DFT results

O vacancy in amorphous In–Ga–O with a cation ratio In:Ga of 3:1 | r2SCAN (remark: a learned potential made the glass; not checked against measurements; the RPA puts such levels lower in energy; some of its traps are shallow in r2SCAN, and may ionise in a larger cell) | standard deviation over samples of the +2/0 transition level, between each charge's most stable site: 0.12 eV